Zr at the Σ3 (112)[1-10] symmetric tilt grain boundary in fcc Al, substituting for Al 1.5 Å from the boundary plane, one solute atom per 0.78 nm² | DFT-r2SCAN (remark: this method missed its lab check; may depend on the cell's size) | energy change on moving the solute from a substitutional site in bulk Al to the segregation site: -0.06 eV